Simulation summary

ordered CuIn<sub>0.5</sub>Al<sub>0.5</sub>O<sub>2</sub> (space group P2/m) | DFT (PBE) | electron effective mass m*: 0.58 m₀
SrPbF<sub>4</sub> (space group R-3m) | DFT (PBEsol) | electron effective mass m*: 0.61 m₀
MnGeO4 (space group Cmmm), +1% biaxial strain in the (001) plane | DFT (PBE) | electron effective mass m*: 0.42 m₀
SnSb<sub>2</sub>O<sub>6</sub> (space group R3), under uniaxial strain of +0.5% in the [11-20] direction | DFT-LDA | electron effective mass m*: 1.35 m₀